Simulation summary

Task: estimate the Boltzmann equation in PET-MAD, on a structure that the potential relaxed and DFT didn't result for zinc metagermanate (ZnGeO3) [P63/mmc] (temperature: 300).
Answer: average κL at 300 K (MLIP, BTE) 4.42 W/m·K, BTE-calculated κ_latt in the direction of easiest heat flow at 300 K (ML interatomic potential) 5.35 W/m·K, LTC in the most thermally resistive direction at 300 K from the phonon Boltzmann equation with MLIP force constants 3.96 W/m·K, ratio of κL along the most conductive direction to that along the least conductive at 300 K (Boltzmann transport, ML interatomic potential) 1.35, average lattice thermal conductivity without isotope scattering at 300 K from the Boltzmann transport equation with a machine-learned interatomic potential 4.47 W/m·K and mean frequency-normalised phonon linewidth at 300 K from MLIP-based Boltzmann transport 4.64 %

Q: What does r2SCAN meta-GGA give for La4COBr2 [P-3m1] (remark: the magnetic order is undecided)?
A: The maximum on-site magnetic moment is 0.07 μ_B, the saturation magnetic polarisation Js is 0.03 T and the magnitude of the spin polarisation P at the Fermi energy is 32 %.

Q: What does r2SCAN meta-GGA give for the (130) surface of TiRu2O6 [P21212]?
A: The surface energy σ is 1.13 J m-2.

Q: What does r2SCAN meta-GGA give for the (010) surface of Ga4BiSb3 [Pmn21]?
A: The surface energy σ is 0.41 J m-2.

Q: What does r2SCAN meta-GGA give for LaTa3O6 [P63/mcm]?
A: The shear elastic modulus is 100 GPa and the Young's modulus E is 252 GPa.

Q: What does r2SCAN meta-GGA give for aluminium fluoride (AlF3) [P6322]?
A: The total (electronic + ionic) dielectric constant is 5.2.
When AlF3 (R-3c) is measured, the static permittivity is 6.

Q: What does r2SCAN meta-GGA give for BONH2 [Cc]?
A: The formation energy is -1.23 eV per atom.

Task: estimate the r2SCAN meta-GGA result for Cu2Nb4O11 [Cc].
Answer: formation energy -2.43 eV per atom

Q: What does r2SCAN+rVV10 give for TiCoSi [P-62m]?
A: The formation energy is -0.76 eV per atom.

Task: estimate the Slack's formula on r2SCAN's elastic constants result for KGeB3 [R-3m].
Answer: κ_lat at 300 K from Slack's equation 31.4 W/m·K

Q: What does phonons at Γ and the response to a field (r2SCAN) give for Ca3La7Ce3N13 [R3] (temperature: 600, bands: hse06, carriers: electrons, doping: 19)?
A: The ε_static as supplied to AMSET is 116.4 and the effective energy of the polar optical phonons is 59 meV.

Task: estimate the r2SCAN meta-GGA result for Li4Ti3S8 [R-3m].
Answer: density ρ 2.77 g/cm^3, E_hull (compound itself excluded from the hull) 72 meV atom⁻¹ and cohesive energy 4.40 eV per atom